{"formula": "m-zirconia", "case": "point defect Mn_Zr, M_tot = 4 μ_B at q = +1, M_tot = 3 μ_B at q = 0", "xc": "HSE06", "remark": "the spin is unsure; the host also self-traps holes; such energies were too low in their lab check", "E_opt (vertical), hole photoionization to the valence band from charge +1 [eV]": 1.83}
{"formula": "wurtzite AlN", "sg": "P63mc", "case": "C on N's site next to Zn on Al's site, charge -1, spin 1/2, about C3v symmetry, nucleus: N with 3 Al at 1.85 to 1.86 Å and 1 Zn at 2.00 Å, 3.3 Å from the atom with the most spin, mean of 3 alike", "xc": "PBEsol on HSE06 geometries", "¹⁴N isotropic hyperfine coupling constant [MHz]": 3.79, "dipolar hyperfine coupling T of ¹⁴N (A∥ = A_iso + 2T) [MHz]": 2.58, "¹⁴N nuclear quadrupole coupling constant [MHz]": 0.71, "integrated spin magnetization in the atom's Voronoi volume [electrons]": 0.050}
{"formula": "bare θ-TaN(0001), ending in Ta", "case": "surface Ta atom (bonded to H and 3 N, and to O of the adsorbate; level with the adsorbate-free surface's top heavy atom; one of 2 alike) beside reacted MeOH (split into CH3O (on Ta) and H (on Ta)), adsorption density 1.12 nm⁻²", "xc": "RPBE ΔSCF on r2SCAN+rVV10 geometries", "remark": "its lab check passed, but had no case like this; the surface is metastable, as it has a lower form; its calibration, in a metal, may not carry over; other products may be lower", "Ta 4f7/2 core-level binding energy relative to E_F (calibrated against one experimental peak) [eV]": 22.99}
{"formula": "anatase titanium dioxide", "sg": "I4₁/amd", "case": "migration of the Br interstitial, path: the lowest for long-range travel, charge +1", "xc": "HSE06", "remark": "not checked against measurements", "migration energy ΔE_m [eV]": 1.09, "activation volume for migration (positive when the barrier increases with pressure) [Å3]": 1.9, "dE_m/dε for in-plane biaxial strain, (001) plane (ε > 0 in tension) [meV/%]": -109, "minimum strain derivative of the migration barrier over orientations, uniaxial stress along [100] (tensile strain positive) [meV/%]": -200, "maximum strain derivative of the migration barrier over orientations, uniaxial stress along [100] (tensile strain positive) [meV/%]": 114}
{"formula": "e⁻ + WOCl₄(py) → WCl₄(py)⁻ + O (gas-phase DEA)", "case": "py: pyridine", "xc": "r2SCAN-D4//ωB97X-D3(BJ)", "remark": "not checked against measurements", "thermochemical threshold at 0 K [eV]": 4.12}
{"formula": "uncoated beta-Mo₂N(001)", "case": "ordered monolayer of the thiol C4H10S (R-SH → RS* + ½ H2, R = butyl), packing density 3.69 molecules/nm², 2 per supercell", "xc": "rev-vdW-DF2", "remark": "this kind of calculation missed its lab check; r2SCAN+rVV10's magnetism here may be an artefact", "monolayer thickness (top atom of the uncoated surface to top atom of the molecules, excluding H) [Å]": 4.7}
{"formula": "bismuth at the Σ9 (114)[1-10] symmetric tilt grain boundary in fcc copper", "case": "preferred segregation site, areal solute density 1/1.08 nm⁻²", "xc": "r2SCAN", "shortest Bi-Cu distance from the solute [Å]": 2.67, "QTAIM charge of the Bi solute [e]": 0.17, "Voronoi atomic volume of segregated Bi [Å3]": 14.8}
{"formula": "Ti(CH3) adsorbed on Al-terminated Al3Ti(110) precovered with 5.7 Al(CH3) per nm²", "case": "1.4 nm² cell", "xc": "rev-vdW-DF2", "remark": "the layer has a lower arrangement that the search missed; the search may have missed a lower arrangement of the layer", "d_min(Ti_ads-Ti_surf) [Å]": 2.67, "minimum bond length from adsorbed-species titanium to surface aluminum [Å]": 2.75, "minimum bond length from adsorbed-species carbon to surface aluminum [Å]": 2.16, "Ti–C bond length in the adsorbate [Å]": 2.28, "longest C-H bond length in the adsorbate [Å]": 1.12}